Computed values

When randomly placed F atoms on Si sites in NiSi (Pnma) (3.1 per 100 lattice sites, or 6% of the Si sites) is calculated with DFT (PBEsol) (remark: a cell changed shape, which a film might not allow), the typical F–F NN distance is 4.54 Å, the typical dNN(F→Si) is 2.83 Å, the typical dNN(F→Ni) is 2.04 Å, the typical Si–Si NN distance is 2.62 Å, the typical dNN(Si→Ni) is 2.27 Å and the typical Ni–Ni NN distance is 2.65 Å.